An O atom (bonded to 1 In and 2 Ga; 2.92 Å from the defect) at an O vacancy holding two H (charge 0; as two H on metals; the missing O was bonded to 2 In and 1 Ga; nearest metals Ga at 1.9 Å, In at 2.0 Å, In at 2.5 Å, Zn at 3.1 Å and Ga at 3.4 Å) in amorphous phase of InGaZnO$_4$ (3 K/ps quench) was studied in HSE06 on r2SCAN geometries (remark: such values missed their lab check; a learned potential made the glass), where its C_Q (e²qQ/h) of ¹⁷O equals 6.54 MHz.